Computed values

| crystal | case | theory | shortest bond length from Pb to the ligand's amine N [Å] | longest bond length from Pb to the ligand's amine N [Å] | shortest bond length from Pb to the ligand's alcohol OH [Å] | longest bond length from Pb to the ligand's alcohol OH [Å] | bond length from Pb to water [Å] |
|---|---|---|---|---|---|---|---|
| [Pb(C₂H₇NO)₂(H₂O)]²⁺ dissolved in water | roughly square pyramidal, singlet, ligand bound by 2 alcohol OH and 2 amine N, protonated at coordinated alcohol O ×2; ligand, in any protonation state: ethanolamine | B3LYP-D4/C-PCM with no outer waters | 2.476 | 2.526 | 2.591 | 2.650 | 2.787 |